Calculated properties

tetragonal V7Mo (space group P4/mmm, #123) | PBEsol | density of electronic states g(E) within roughly 0.2 eV on either side of the Fermi level: 1.515 states/eV per atom
VMoSiC3 (space group P3m1) | SCAN | density of electronic states g(E) within roughly 0.2 eV on either side of the Fermi level: 0.456 states/eV per atom
orthorhombic Zr2PdSi2 (space group Immm, #71) | LAK | density of electronic states g(E) within roughly 0.2 eV on either side of the Fermi level: 0.538 states/eV per atom
MnCo2Ga3 (space group P4/mmm), at 12 GPa | BEEF-vdW | density of electronic states g(E) within roughly 0.2 eV on either side of the Fermi level: 0.414 states/eV per atom | spin polarisation near the Fermi level: -4.30 % | max. atomic spin moment ms: 2.171 Bohr magnetons